Simulation summary

According to DFT-PBEsol, Si_Ga (site 3 of 4) in Ga7AlSb8 (Amm2, #38) (substituted fraction x = 1/14) (remark: doubtful) has a substitution energy of 0.92 eV.

According to HISS, the KNaTl2O2(010) surface (Cm, #8) (5.3 Å thick) (remark: doubtful: it includes the strain energy of another functional's geometry) has a surface energy of 0.35 J/m2.